formula & space group & system & theory & remark & result \\
\hline
trigonal intermetallic Sc$_2$Ir$_3$Zn & P$\bar{3}$m1, trigonal & - & DFT (r2SCAN) & - & volume 15.5 Å³ per atom \\
tetragonal intermetallic Mo$_2$IrRh & P4/mmm, tetragonal & - & MS2 & - & density of states within about 0.2 eV of the Fermi level 0.510 states/eV per atom; mean Fermi velocity 7.047 10⁵ m/s \\
InHgBi2As2 & Pm & - & optPBE-vdW & - & calculated band gap 0.00 eV \\
monoclinic LaLuY$_2$O$_6$ (lanthanum lutetium yttrium oxide) & Pm, monoclinic & - & DFT (PBEsol) & - & mean electronic relative permittivity 4.651; long-wavelength refractive index (mean over directions) 2.157 \\
orthorhombic Cd$_6$Te$_5$S & I222, orthorhombic & - & DFT (r2SCAN) & - & shear modulus (Hill average) 18.69 GPa; Young's modulus (Hill average) 49.65 GPa; highest zone-centre vibration of the computed cell 251.0 cm⁻¹; energy of mixing from CdTe and CdS in the P3121 structure 17.19 meV/atom; Poisson's ratio (Hill average) 0.329; longitudinal speed of sound in a polycrystal 3.427 km/s \\
orthorhombic intermetallic RhNiCuAl$_3$ & Amm2, orthorhombic & - & r2SCAN+rVV10 & - & density of states within about 0.2 eV of the Fermi level 0.341 states/eV per atom \\
cubic KBaSb (potassium barium antimonide) & F$\bar{4}$3m, cubic & - & DFT (r2SCAN) & - & lattice constant a 8.248 Å; density 3.529 g/cm³; mean distance to the nearest neighbour 3.572 Å \\
AlBNP & P3m1 & -1% uniaxial strain along [1-100] & DFT (PBEsol) & without LO-TO splitting & highest zone-center phonon frequency 856 cm⁻¹ \\
InGa2AsSb2 & Cm & - & M06 & - & calculated smallest direct gap 0.575 eV \\
rhombohedral Al$_2$CO & R$\bar{3}$m, rhombohedral & - & r2SCAN+rVV10 & - & formation energy -1.47 eV per atom \\
tetragonal Hf$_4$SnPbAs$_6$ (hafnium tin lead arsenide) & I$\bar{4}$2m, tetragonal & - & DFT (r2SCAN) & - & formation energy -0.60 eV per atom \\
NaBaAgPbSe4 & I-4 & - & optB88-vdW & doubtful: it includes the strain energy of another functional's geometry & formation energy -0.86 eV per atom \\
tetragonal NiAg$_2$Si (nickel silver silicide) & I$\bar{4}$m2, tetragonal & - & vdW-DF-cx & doubtful: it includes the strain energy of another functional's geometry & formation energy 0.12 eV per atom \\
trigonal Co$_2$Si$_2$Ge & P$\bar{3}$m1, trigonal & in the Co$_2$Ga$_2$Ge lattice & DFT (r2SCAN) & - & resistivity at 300 K 51.6 μΩ cm \\
tetragonal Sr$_4$MgS$_5$ (strontium magnesium sulfide) & I4/mmm, tetragonal & - & rSCAN & - & hole mass (harmonic mean over directions) 0.680 m_e \\
TaCuGe2 & P4/mmm & - & DFT (LDA) & - & volume 14.6 Å³ per atom \\